First-principles data

LuScTa2O8 (space group P2), (100) surface; DFT (r2SCAN) (remark: perhaps lowered by a distortion); γ_surf 1.83 J/m2
Li24RuNb7O28 (space group #1); DFT (r2SCAN); modulus of rigidity 63 GPa; elastic modulus 158 GPa
KZnScTe3 (space group #63), (010) facet; r²SCAN+rVV10; valence band maximum below the vacuum level 3.14 eV
MgMo2O4 (space group #227); DFT (r2SCAN); ρ 5.73 g cm⁻³; energy relative to competing phases 185 meV per atom; atomization energy per atom 5.55 eV/atom